hydroxylated monoclinic HfO2(001), with 7.6 bridging OH per nm², surface Hf atom (bonded to 5 O, and to F of the adsorbate; 1.3 Å below the adsorbate-free surface's top heavy atom) beside reacted NF3 (split into NO (with O from the slab, on O) and 3 × F (on Hf)), coverage 0.95 per nm² by r2SCAN ΔSCF on r2SCAN+rVV10 geometries (remark: its lab check passed, but had no case like this; other products may be lower; less sure for a transition metal in a compound) -> core-level Hf 4f7/2 binding-energy shift (relative to the substrate's own line) 0.02 eV, initial-state part of the Hf 4f7/2 shift (relative to the substrate's own line) -0.26 eV, final-state (screening) part of the Hf 4f7/2 shift (relative to the substrate's own line) 0.28 eV